Simulation summary

compound & symmetry & method & remark & result & expt. \\
\hline
GeLa$_3$ & Cmcm & the RPA on formation and cohesion (on PBEsol's orbitals) & - & RPA formation energy -0.48 eV atom⁻¹ & - \\
WC-type niobium mononitride & - & the RPA on formation and cohesion (on PBE's orbitals) & - & RPA formation energy -1.22 eV atom⁻¹; RPA atomization energy per atom 7.02 eV atom⁻¹ & NbN (NaCl type, Fm-3m): cohesive energy = 7.405 eV per atom; NbN (hexagonal): formation enthalpy = -55.9 kcal/mol (298 K) \\
PtIn & P6/mmm & the RPA on formation and cohesion (on PBEsol's orbitals) & from fcc In & RPA formation energy -0.55 eV atom⁻¹ & - \\
LaPt & Cmcm & the RPA on formation and cohesion (on PBEsol's orbitals) & - & RPA formation energy -1.11 eV atom⁻¹ & formation enthalpy = -199 kJ/mol (298 K, high temperature calorimetry) \\
As$_2$CdSr$_2$ & Cmc2$_1$ & the RPA on formation and cohesion (on PBEsol's orbitals) & from grey As & RPA formation energy -1.07 eV atom⁻¹ & - \\
AuGeLa & P6$_3$mc & the RPA on formation and cohesion (on PBEsol's orbitals) & - & RPA formation energy -0.88 eV atom⁻¹ & - \\
YAlGe & Cmcm & the RPA on formation and cohesion (on PBEsol's orbitals) & - & RPA formation energy -0.74 eV atom⁻¹; RPA atomization energy per atom 4.37 eV atom⁻¹ & - \\
C15 LaPt$_2$ & Fd$\bar{3}$m & the RPA on formation and cohesion (on PBEsol's orbitals) & - & RPA formation energy -1.06 eV atom⁻¹ & - \\
Pd$_3$Sb & Cmcm & the RPA on formation and cohesion (on PBEsol's orbitals) & - & RPA formation energy -0.45 eV atom⁻¹; RPA atomization energy per atom 3.78 eV atom⁻¹ & - \\
Br$_5$CsPb$_2$ & P4/mbm & the RPA on formation and cohesion (on PBEsol's orbitals) & - & RPA formation energy -1.31 eV atom⁻¹; RPA atomization energy per atom 2.73 eV atom⁻¹ & - \\
orthorhombic perovskite scandium aluminate & - & the RPA on formation and cohesion (on PBEsol's orbitals) & - & RPA formation energy -3.55 eV atom⁻¹; RPA atomization energy per atom 6.36 eV atom⁻¹ & - \\
calcium metagermanate & C2/c & the RPA on formation and cohesion (on PBEsol's orbitals) & - & RPA formation energy -2.53 eV atom⁻¹; RPA atomization energy per atom 5.01 eV atom⁻¹ & CaGeO3 (triclinic, P-1): formation enthalpy = -1285.3 kJ/mol (298 K) \\
Ru2NbAl & Fm-3m & the RPA on formation and cohesion (on PBE's orbitals) & - & RPA formation energy -0.68 eV atom⁻¹; RPA atomization energy per atom 6.46 eV atom⁻¹ & - \\
B32 InNa & - & the RPA on formation and cohesion (on PBEsol's orbitals) & from fcc In & RPA formation energy -0.16 eV atom⁻¹ & - \\
IrMgZn$_2$ & I4/mmm & the RPA on formation and cohesion (on PBEsol's orbitals) & - & RPA formation energy -0.30 eV atom⁻¹ & - \\
GaLaSn & P3m1 & the RPA on formation and cohesion (on PBEsol's orbitals) & from white Sn & RPA formation energy -0.78 eV atom⁻¹ & - \\
AuCu3-type In$_3$Y & - & the RPA on formation and cohesion (on PBEsol's orbitals) & from fcc In & RPA formation energy -0.49 eV atom⁻¹ & - \\
S$_6$SnTe$_2$ & P$\bar{3}$ & the RPA on formation and cohesion (on PBEsol's orbitals) & from white Sn & RPA formation energy -0.14 eV atom⁻¹ & - \\
AlNiZr & P$\bar{6}$2m & the RPA on formation and cohesion (on PBEsol's orbitals) & from hcp Zr & RPA formation energy -0.65 eV atom⁻¹ & - \\
CsIO3 & Pmn21 & the RPA on formation and cohesion (on PBEsol's orbitals) & - & RPA formation energy -1.02 eV atom⁻¹; RPA atomization energy per atom 2.80 eV atom⁻¹ & CsIO3 (phase not stated): formation enthalpy = -526.3 kJ/mol, or -1.091 eV/atom (298 K) \\
AuSnY & P6$_3$mc & the RPA on formation and cohesion (on PBEsol's orbitals) & from white Sn & RPA formation energy -0.92 eV atom⁻¹ & - \\
alpha-quartz silicon dioxide & - & the RPA on formation and cohesion (on PBEsol's orbitals) & - & RPA formation energy -3.00 eV atom⁻¹; RPA atomization energy per atom 6.04 eV atom⁻¹ & formation enthalpy = -910.94 kJ/mol (alpha quartz), cohesive energy = 1851 kJ/mol, or 6.395 eV per atom (quartz, 0 K) \\
Al$_2$Cu$_9$Li$_5$Si$_4$ & P$\bar{4}$m2 & the RPA on formation and cohesion (on PBEsol's orbitals) & - & RPA formation energy -0.20 eV atom⁻¹; RPA atomization energy per atom 3.21 eV atom⁻¹ & - \\
F$_6$InLiRb$_2$ & Fm$\bar{3}$m & the RPA on formation and cohesion (on PBEsol's orbitals) & from fcc In & RPA formation energy -2.92 eV atom⁻¹ & - \\